Simulation summary

Formula & Space group & System & Functional & Lattice thermal conductivity [W/(m K)] & Isotopically pure lattice thermal conductivity [W/(m K)] & Lattice thermal conductivity in 100 nm grains [W/(m K)] & Lattice thermal diffusivity [mm²/s] & Isochoric heat capacity [MJ/(m³ K)] & Heat capacity weighted anharmonic linewidth percent of frequency \\
\hline
AgGa5Se8 & P-42m & at 600 K & r2SCAN+rVV10 & 1.4 & 1.4 & 1.1 & 0.82 & 1.67 & 3.9 \\